BiScSe in P4/nmm
functional: PBEsol
bulk modulus K: 55 GPa